Simulation summary

AgGa₁₂Tb₄ (Im3̄m) by DFT-r2SCAN (remark: 4f moments left out) → net moment 0.0 μB/atom
Mg4ZnO5 (C2/m) by r2SCAN+rVV10 → net moment 0.0 μB/atom
MgCr2S4 (C2/m) by DFT-r2SCAN → net moment 0.0 μB/atom
Cd₁₆Se₃₁TeZn₁₆ (Imm2) by HSEsol → net moment 0.0 μB/atom
MgNb₁₆O₃₂Sr₇ (Cm) by r2SCANh → net moment 0.0 μB/atom
TiZn3Ga3 (Cmmm) by DFT-r2SCAN → net moment 0.0 μB/atom
CuIn₅Te₈ (P4̄2m) by r2SCAN+rVV10 → net moment 0.0 μB/atom
BaCuSb2 (Cmcm) by r2SCAN+rVV10 → net moment 0.0 μB/atom
Bi₂La₄O (I4mm) by r2SCAN+rVV10 → net moment 0.2 μB/atom
Fe₃MnO₅ (Cmcm) by r2SCAN+U (remark: the magnetic order is undecided) → net moment 0.0 μB/atom
V2SiO5 (I41/amd) by DFT-r2SCAN → net moment 0.0 μB/atom
AlCu₂₃Lu₂₄O₇₂ (P1̄) by r2SCAN+U → net moment 0.0 μB/atom
cubic NZr by DFT-r2SCAN → net moment 0.0 μB/atom
BaRh₃Sb₂ (C2/m) by DFT-r2SCAN → net moment 0.0 μB/atom
half-Heusler CoSbTi by DFT-r2SCAN → net moment 0.0 μB/atom
BIr₃Sc (Pm3̄m) by DFT-r2SCAN → net moment 0.0 μB/atom
Ag₂KS₄Sb (I4̄2m) by r2SCAN+rVV10 → net moment 0.0 μB/atom
FeSb2O6 (P42/mnm) by DFT-HSE06 → net moment 0.0 μB/atom
Cu₃Ni₄O₁₂Zr (Im3̄) by DFT-r2SCAN → net moment 0.2 μB/atom
Ag₃Hg₂In₃Se₈ (P4̄) by r2SCAN+rVV10 → net moment 0.0 μB/atom
Ag2HgSe2 (C2/m) by optB86b-vdW → net moment 0.0 μB/atom
Ag₂Ca₃Cu (Pnma) by r2SCAN+rVV10 → net moment 0.0 μB/atom
Sr2Zn3Ge (Pmm2) by r2SCAN+rVV10 → net moment 0.0 μB/atom
Cd₁₁NbTe₁₆Zn₄ (Fmm2) by r2SCAN+rVV10 (remark: the magnetic order is undecided) → net moment 0.1 μB/atom